Calculated properties

At the PBEsol level, Mo3InSe3 (P63/m, no. 176) (-2% isotropic strain within the (0001) plane) shows an a of 8.570 angstrom, a lattice constant c of 4.500 angstrom, a theoretical density of 7.421 g/cc, an average distance from each atom to its closest neighbor of 2.674 angstrom, a minimum distance from Mo to its nearest neighbors of 2.580 angstrom and a longest Mo bond length in the first coordination shell of 2.720 angstrom. In experiments on unstrained Mo3InSe3 (P63/m), a = 8.851 Å.

At the PBE level, BePdF6 (R-3, no. 148) (-3.6% isotropic strain within the (0001) plane) shows an a of 4.641 angstrom, a lattice constant c of 13.03 angstrom, a theoretical density of 4.704 g/cc, an average distance from each atom to its closest neighbor of 1.783 angstrom, a minimum distance from Be to its nearest neighbors of 1.760 angstrom and a longest Be bond length in the first coordination shell of 1.760 angstrom.

At the PBEsol level, Lu2CoAl8 (P4/mmm, no. 123) (under an applied pressure of 12 GPa) shows an a of 4.001 angstrom, a lattice constant c of 10.57 angstrom, a theoretical density of 6.128 g/cc, an average distance from each atom to its closest neighbor of 2.618 angstrom, a minimum distance from Co to its nearest neighbors of 2.366 angstrom and a longest Co bond length in the first coordination shell of 2.366 angstrom.

According to PBEsol, NbWCo6 (P-6m2) (-2.4% biaxial strain in the (0001) plane) has an a of 4.945 angstrom, a lattice constant c of 4.126 angstrom, a theoretical density of 11.98 g/cc, an average distance from each atom to its closest neighbor of 2.401 angstrom, a minimum distance from Nb to its nearest neighbors of 2.473 angstrom and a longest Nb bond length in the first coordination shell of 2.546 angstrom.